First-principles data

- GdCrIrO<sub>6</sub> (No. 163): r²SCAN+U absolute value of eQV_zz/h at the chromium nucleus 1.72 MHz, highest NQR transition frequency for Cr 0.859 MHz, EFG V<sub>zz</sub> (O) 5.97 ×10²¹ V/m², electric field gradient asymmetry η at the oxygen nucleus 0.32, absolute value of eQV_zz/h at the oxygen nucleus 3.70 MHz, highest NQR transition frequency for O 1.09 MHz
- Ra3Al2Ge2 (Immm): r²SCAN absolute value of eQV_zz/h at the germanium nucleus 11.6 MHz, highest NQR transition frequency for Ge 1.88 MHz